First-principles data

Formula; Symmetry; Theory; Net moment [μB per atom]
potassium zirconium sulfide (KZr14S12); #65; r²SCAN; 0.00